DFT results

We ran r²SCAN on Y2Au2Ga3 [C2/m] and found that its bare Drude plasma energy is 4.12 eV, its unscreened plasma energy (minimum over polarisation directions) is 3.64 eV, its lowest plasmon frequency is 13.83 eV, its −ε<sub>1</sub>/ε<sub>2</sub> at 633 nm is 0.16, its solar absorptance of an opaque sample is 39 % and its VLT (10 nm film) is 25 %. We ran r²SCAN on orthorhombic PuCoC<sub>2</sub> [Amm2, #38] and found that its bulk elastic modulus is 167 GPa. When trigonal NaPtIO<sub>6</sub> [P-31c, #163] is calculated with r²SCAN, the energy above hull (E<sub>hull</sub>) is 0.0 meV atom⁻¹, the E<sub>coh</sub> is 3.54 eV atom⁻¹, the ρ<sub>calc</sub> is 6.22 g/cc and the E<sub>form</sub> (SOC) is -0.757 eV atom⁻¹. We ran r2SCAN+U on rhombohedral Cd<sub>2</sub>Ga<sub>3</sub>CrO<sub>8</sub> [R-3m, #166] and found that its cell volume per atom is 11.4 A^3/atom. When orthorhombic KMnVS<sub>3</sub> [Cmcm, #63] is calculated with r²SCAN, the maximum spin moment within an atomic sphere is 3.64 Bohr magnetons and the stabilization energy of the best altermagnetic state over the best competing magnetic state is -52 meV per magnetic atom. We ran r²SCAN on LaCoZnGa2 [P4/mmm] (remark: metallic, and in good metals electrons carry most of the heat) and found that its bulk-to-shear modulus ratio is 1.78, its v<sub>l</sub> is 4.70 km/s, its transverse acoustic velocity is 2.66 km/s, its Debye sound velocity v<sub>D</sub> is 2.96 km/s, its Debye temperature (Θ<sub>D</sub>) is 329 K and its minimum lattice thermal conductivity κ<sub>min</sub> is 0.78 W/(m K). When rhombohedral Mg<sub>3</sub>Au<sub>2</sub>Zn<sub>7</sub> [R-3m, #166] is calculated with r²SCAN, the Au-5d N(E<sub>F</sub>) per eV per Au atom is 0.036 and the Zn-3d N(E<sub>F</sub>) per eV per Zn atom is 0.005. When monoclinic CoRh<sub>2</sub>Te<sub>4</sub> [C2/m, #12] is calculated with r²SCAN, the bulk elastic modulus is 69 GPa.